First-principles data

Within DFT-r2SCAN, Si in bcc Mo (at the Σ13 (510)[001] STGB) (boundary loaded with 1.32 solute atoms per nm²) (remark: this method missed its lab check) is found to have a segregation energy at the most stable site, relative to the most stable site in bulk Mo (negative = bound) of -1.05 eV.